the gas-phase ion-pair formation e⁻ + AlMe2(Me-amd) → AlMe(Me-amd)⁺ + CH3⁻ + e⁻, Me-amd: N,N'-dimethylacetamidinato; CCSD(T)//ωB97X-D3(BJ) (remark: not checked against measurements); thermodynamic threshold (T = 0 K) 8.53 eV
4H-silicon carbide, rhodium-on-silicon substitution, 4H polytype, charge -2, spin 3/2, on the hexagonal site of Si, about C3v symmetry, nucleus: C with 4 Si at 1.87 to 1.91 Å, 4.79 Å from the atom with the most spin, mean of 3 alike; r2SCAN on HSE06 geometries; Voronoi spin population of the atom 0.013 electrons
(2×2) reconstruction of clean GaAs(111)A, reaction InCl(g) → InCl* (adsorption of a growth species), 1.66 nm² slab cell; RPBE//r2SCAN+rVV10 (remark: not checked against measurements); adsorption energy E_ads (negative if bound) 0.00 eV
ZnO in the NaCl (B1) structure with 4.17% gallium on the metal sites and compensating metal vacancies on 2.08% of them, fully relaxed, single Zn₄₅Ga₂O₄₈ SQS; HSE06 on r2SCAN+rVV10 geometries (remark: not checked against measurements); valence-band maximum relative to that of the wurtzite phase, aligned at the anions -0.13 eV; conduction band minimum relative to that of the wurtzite phase, anion-aligned 0.25 eV
gas-phase reaction MoClF₅ + HCl → MoCl₂F₄ + HF; CCSD(T)//ωB97X-D3(BJ) (remark: the same calculation in ωB97M-V missed its lab check on transition metals' reaction enthalpies); 298 K reaction enthalpy 22.0 kJ mol⁻¹
the reaction CH3CH(C)NCHCNC(CH)CH2* → CH3CH(C)NCHCNCCH2* + CH* on Ni(111); harmonic transition-state theory on r2SCAN+rVV10//rev-vdW-DF2 (remark: the same calculation in rev-vdW-DF2 missed its lab check on barriers); log10 of the forward rate constant in s⁻¹ at 200 °C 8.0; log10 of the forward rate constant in s⁻¹ at 300 °C 8.9; log10 of the forward rate constant in s⁻¹ at 400 °C 9.5; log10 of the reverse rate constant in s⁻¹ at 300 °C, per site at unit coverages 11.2
cubic In₂O₃ (space group Ia-3) in which Te replaces 3.12% of the In atoms (9.5×10²⁰ cm⁻³), charge-neutral periodic doping, site bonded to 6 oxygen atoms, cell fixed to the undoped r2SCAN lattice, dopant site symmetry 3, no spin-orbit interaction; HSE06 on r2SCAN geometries (remark: this method missed its lab check; another form is close in energy, and other methods may prefer it); computed change in E_g with doping (host-like valence edge to host-like conduction edge) 0.285 eV
gas-phase abstraction Ti(CH3)2Cp2 + NH2 → Ti(CH2)(CH3)Cp2 + NH3; PW6B95-D3(BJ)//ωB97X-D3(BJ) (remark: the same calculation in ωB97M-V missed its lab check on transition metals' reaction enthalpies); 298 K reaction enthalpy -44.7 kJ mol⁻¹
hafnon (hafnium silicate), phosphorus-titanium pair (P_Si–Ti_Hf), charge state 0, C_2v symmetry; PBEsol at r2SCAN's lattice; mean separation of the defect's phosphorus atom from 4 neighbouring oxygen atoms 1.547 angstrom
surface reaction IrF₂_ads → IrF_ads + F_ads on single-crystal Ir(100); rev-vdW-DF2 (remark: this method missed its lab check); intrinsic activation energy of the surface step, from the adsorbed reactant 0.12 eV
amorphous Ga-Zn oxide (Ga:Zn = 1:1), O atom (bonded to 2 Ga and 1 Zn; 3.06 Å from the defect) at an O vacancy with one H 2.2 Å away (charge -1; as H on metal; the missing O was bonded to 1 Ga and 3 Zn; the metals nearest to the vacant site are Ga at 1.5 Å, Zn at 1.7 Å, Zn at 1.8 Å, Zn at 2.0 Å and Ga at 3.3 Å); r2SCAN meta-GGA (remark: such values missed their lab check; a learned potential made the glass; metals trap two of the electrons); ¹⁷O NMR quadrupolar coupling parameter C_Q 5.18 MHz; EFG tensor asymmetry 0.86
reaction SiH3CH3* → SiH2CH3* + H* on Si-terminated IrSi(011) (axes b < a < c) precovered with 2.5 CH2CHCH2 per nm², simulation cell of 1.57 nm² in the surface plane; RPBE//rev-vdW-DF2 (remark: the reactant is unbound in this method, so this means little); intrinsic activation energy of the surface step, from the adsorbed reactant 0.87 eV
ZrSiO4 in I41/amd, vacancy of O next to interstitial H, charge 0, spin 1/2, about Cs symmetry, nucleus: Si with 4 O at 1.63 Å, 3.62 Å from the atom with the most spin; r2SCAN on HSE06 geometries (remark: this charge is never the stable one; the isotropic part lacks core polarization); Fermi-contact hyperfine coupling a for silicon-29 -36.2 MHz; ²⁹Si anisotropic hyperfine parameter b (with A∥ = a + 2b) -0.81 MHz
β-Si₃N₄(0001) with NH₂ and NH coverages of 6.0 and 6.0 nm⁻², band of the bend of NH bonded to two Si (mixed with the antisymmetric Si-N stretch of NH bonded to two Si; the 2nd highest in wavenumber of 3 such; one mode per cell) at the reacting site after the step N-H* + B2H6 → N-B2H5* + H2, lateral cell size 1.5 nm²; rev-vdW-DF2 (remark: not checked against measurements; the product may have lower forms); infrared intensity per cell for polarization perpendicular to the surface 11 km/mol
gas-phase reaction BBr₂OH + H₂O → BBr(OH)₂ + HBr; transition-state theory with Eckart tunneling on PBE0-D3(BJ)//ωB97X-D3(BJ) (remark: the same calculation in ωB97M-V missed its lab check on rates); log10(k_∞/cm³ molecule⁻¹ s⁻¹) at 100 °C -16.9; log10(k_∞/cm³ molecule⁻¹ s⁻¹) at 200 °C -16.3; log10(k_∞/cm³ molecule⁻¹ s⁻¹) at 300 °C -15.8; log10(k_∞/cm³ molecule⁻¹ s⁻¹) at 400 °C -15.4
Fe adatom at a close-packed W(110) step; r2SCAN+rVV10 (remark: the slab's magnetism may be an artefact); total-energy difference, adatom at the base of the step minus adatom on the terrace -0.499 eV